Compound & Symmetry & System & Theory & Remark & Ordinary Hall effect (OHE) coefficient in a weak a-axis magnetic field at 295 K (negative for electrons) [×10⁻¹⁰ m³/C] & low-field ordinary R$_{H}$ (295 K, H ∥ c) [×10⁻¹⁰ m³/C] & Direction-averaged ordinary low-field Hall coefficient R$_{H}$ at 295 K (negative for electrons) [×10⁻¹⁰ m³/C] \\
\hline
LaPtIn & P-62m & r2SCAN structure & PBEsol + Boltzmann transport with a constant mean free path & the same calculation in r2SCAN missed its lab check & 0.510 & 5.83 & 2.28 \\